Simulation summary

Q: What does DFT (r2SCAN) give for SrCaZn (I4mm)?
A: The nearest neighbours (Ca–Zn) is 3.17 Å and the nearest neighbours (Sr–Zn) is 3.36 Å.

Task: estimate the r2SCAN+rVV10 result for Sr<sub>2</sub>YNpS<sub>6</sub> (P2<sub>1</sub>/c, monoclinic).
Answer: nearest neighbours (Np–S) 2.59 Å, nearest neighbours (Y–S) 2.69 Å and nearest neighbours (Sr–S) 2.96 Å

Q: What does r2SCAN+rVV10 give for Fr<sub>3</sub>Ag<sub>3</sub>As<sub>2</sub> (R-3m, rhombohedral)?
A: The nearest neighbours (Ag–As) is 2.54 Å, the nearest neighbours (Fr–As) is 3.66 Å and the nearest neighbours (Fr–Fr) is 4.03 Å.

Task: estimate the DFT (r2SCAN) result for ScNiIr2B (P4/mmm).
Answer: nearest neighbours (Ni–B) 1.95 Å, nearest neighbours (Ir–B) 2.06 Å and nearest neighbours (Sc–Ir) 2.84 Å

Task: estimate the DFT (r2SCAN) result for Ca<sub>4</sub>Mg<sub>3</sub>Ga (P4/mmm, tetragonal).
Answer: nearest neighbours (Ca–Ga) 3.20 Å and nearest neighbours (Ca–Mg) 3.41 Å

Task: estimate the DFT (r2SCAN) result for Ca<sub>4</sub>AuAl (P2<sub>1</sub>/m, monoclinic).
Answer: nearest neighbours (Ca–Au) 2.93 Å and nearest neighbours (Ca–Al) 3.10 Å

Task: estimate the r2SCAN+rVV10 result for La<sub>9</sub>Sb<sub>5</sub>O<sub>5</sub> (P4/n, tetragonal).
Answer: nearest neighbours (La–O) 2.32 Å and nearest neighbours (La–Sb) 3.29 Å

Q: What does DFT (r2SCAN) give for YMgPtAg (F-43m, cubic)?
A: The nearest neighbours (Mg–Pt) is 2.95 Å, the nearest neighbours (Y–Ag) is 2.95 Å and the nearest neighbours (Y–Pt) is 2.95 Å.

Task: estimate the r2SCAN+rVV10 result for InGaSnF<sub>6</sub> (P3m1, trigonal).
Answer: nearest neighbours (Ga–F) 1.87 Å, nearest neighbours (Sn–F) 2.20 Å and nearest neighbours (In–F) 2.46 Å

Q: What does DFT (r2SCAN) give for Sr<sub>3</sub>Cu<sub>2</sub>In<sub>4</sub> (C2/m, monoclinic)?
A: The nearest neighbours (Cu–In) is 2.74 Å, the nearest neighbours (Sr–In) is 3.26 Å and the nearest neighbours (Sr–Cu) is 3.31 Å.

Task: estimate the DFT (r2SCAN) result for Pd<sub>4</sub>Au<sub>3</sub>In<sub>4</sub> (Immm, orthorhombic).
Answer: nearest neighbours (Pd–In) 2.69 Å and nearest neighbours (Au–In) 2.80 Å

Q: What does r2SCAN+rVV10 give for Cs<sub>2</sub>IBr (R-3m, rhombohedral)?
A: The nearest neighbours (Cs–Br) is 3.63 Å and the nearest neighbours (Cs–I) is 3.81 Å.

Q: What does DFT (r2SCAN) give for Y<sub>3</sub>ZrIr<sub>4</sub> (P4/mmm, tetragonal)?
A: The nearest neighbours (Zr–Ir) is 2.81 Å and the nearest neighbours (Y–Ir) is 2.93 Å.

Task: estimate the DFT (r2SCAN) result for Ra<sub>2</sub>Al<sub>2</sub>O<sub>5</sub> (Ima2, orthorhombic).
Answer: nearest neighbours (Al–O) 1.78 Å and nearest neighbours (Ra–O) 2.73 Å

Q: What does DFT (r2SCAN) give for Mn<sub>2</sub>FeGeC (C2/m, monoclinic)?
A: The nearest neighbours (Fe–C) is 1.93 Å, the nearest neighbours (Mn–C) is 2.00 Å and the nearest neighbours (Mn–Ge) is 2.70 Å.

Task: estimate the DFT (r2SCAN) result for Mg<sub>5</sub>In<sub>2</sub>Ga<sub>2</sub> (Cmce, orthorhombic).
Answer: nearest neighbours (Ga–Ga) 2.50 Å, nearest neighbours (Mg–Ga) 2.69 Å and nearest neighbours (Mg–In) 3.03 Å

Q: What does DFT (r2SCAN) give for CuFeSe<sub>4</sub> (P2<sub>1</sub>/c, monoclinic)?
A: The nearest neighbours (Se–Se) is 2.36 Å, the nearest neighbours (Fe–Se) is 2.51 Å and the nearest neighbours (Cu–Se) is 2.57 Å.

Q: What does DFT (r2SCAN) give for Y<sub>2</sub>RhGe (P2<sub>1</sub>/m, monoclinic)?
A: The nearest neighbours (Rh–Ge) is 2.67 Å and the nearest neighbours (Y–Rh) is 2.89 Å.

Task: estimate the DFT (r2SCAN) result for SrPtGa3 (I4mm).
Answer: nearest neighbours (Pt–Ga) 2.50 Å and nearest neighbours (Sr–Ga) 3.29 Å

Q: What does DFT (r2SCAN) give for PdZrF<sub>6</sub> (P-31c, trigonal)?
A: The nearest neighbours (Zr–F) is 2.02 Å and the nearest neighbours (Pd–F) is 2.17 Å.

Task: estimate the DFT (r2SCAN) result for Ir<sub>4</sub>Ga<sub>8</sub>B (I4<sub>1</sub>/acd, tetragonal).
Answer: nearest neighbours (Ir–B) 2.13 Å and nearest neighbours (Ir–Ga) 2.58 Å

Task: estimate the r2SCAN+rVV10 result for Cs<sub>6</sub>AgAu<sub>2</sub>I<sub>3</sub> (C2/m, monoclinic).
Answer: nearest neighbours (Cs–Au) 3.63 Å, nearest neighbours (Cs–Ag) 3.70 Å and nearest neighbours (Cs–I) 3.77 Å

Task: estimate the DFT (r2SCAN) result for Sc<sub>6</sub>NiCu (I4/mmm, tetragonal).
Answer: nearest neighbours (Sc–Cu) 2.76 Å, nearest neighbours (Sc–Ni) 2.76 Å and nearest neighbours (Sc–Sc) 3.11 Å

Q: What does DFT (r2SCAN) give for Na3YbF7 (Cm)?
A: The nearest neighbours (Yb–F) is 2.10 Å and the nearest neighbours (Na–F) is 2.26 Å.